[PBEsol] Ta (Im-3m, no. 229), random distribution of Br on the Ta sublattice, N_defects/N_sites = 6.0/100: closest Br···Br contact = 3.21 Å, smallest separation between any bromine atom and its nearest tantalum neighbour = 2.57 Å, closest Ta···Ta contact = 2.65 Å